{"compound": "Co2 Sn1 U2", "space_group": "No. 127", "method": "MS0", "remark": "doubtful", "formation energy [eV per atom]": -0.1}